Simulation summary

We ran r2SCAN+SOC on CuAl3P2Se2 (P-4m2) (remark: The undoped crystal's own electrons and holes change the coefficient by 10 μV/K or more up to 10¹⁸ per cm³ at 900 K, and the second set's often at heavier doping and lower temperature too. Those values hang on the gap, and on giving electrons and holes the same relaxation time. r2SCAN usually makes a gap too narrow. HSE06 gives these bands a gap of 1.87 eV) and found that its undoped Seebeck coefficient at 600 K is -570 μV K⁻¹ and its undoped Seebeck coefficient at 900 K is -409 μV K⁻¹.